DFT results

## MnPd6In (P4/mmm)
r2SCAN meta-GGA results
electronic density of states near the Fermi level (within about 0.4 eV): 0.738 states/eV per atom
spin polarization near E_F: -8.22 %
maximum local spin moment: 4.229 μ_B

## Nb3Mo3CoCu (R3, #146), lithium substitutional on copper, 1 in 4
r2SCAN meta-GGA results
electronic density of states near the Fermi level (within about 0.4 eV): 0.904 states/eV per atom
spin polarization near E_F: 13.56 %
total magnetization of the cell: 7.161 μ_B
maximum local spin moment: 1.520 μ_B

## Zr4CN (F222, #22)
r2SCAN meta-GGA results
electronic density of states near the Fermi level (within about 0.4 eV): 0.510 states/eV per atom

## MgAg8Sn2 (C2/m, #12)
HSE06 hybrid DFT results
electronic density of states near the Fermi level (within about 0.4 eV): 0.231 states/eV per atom

## Ir4Ni (I4/m)
TM results
electronic density of states near the Fermi level (within about 0.4 eV): 1.191 states/eV per atom

## TiNb3CN3 (Pm-3m, #221), silicon substitutional on carbon, 1 in 4
HSE06 hybrid DFT results
electronic density of states near the Fermi level (within about 0.4 eV): 0.344 states/eV per atom

## Ba4ZnCuH12 (Cmmm, #65)
DFT (PBEsol) results
remark: doubtful: it relaxed to a cell whose proportions differ from the given one's by over 8%
electronic density of states near the Fermi level (within about 0.4 eV): 0.129 states/eV per atom
mixing energy relative to Ba2CuH6 and Ba2ZnH6 in the I4/mmm structure: 7.699 meV per atom

## Ca3Ag2Zn2P4 (P-3m1), Y substituting for Ca (next to 3 Ag, 6 P and 3 Zn), 1 in 9
r2SCAN meta-GGA results
electronic density of states near the Fermi level (within about 0.4 eV): 0.184 states/eV per atom